2H-MoTe2, Al_{i} by HSE06 hybrid DFT (remark: this charge state isn't settled) => distance from the Al atom to its nearest neighbour, Mo (charge 0) 2.40 Å, distance from the Al atom to its nearest neighbour, Mo (charge -1) 2.40 Å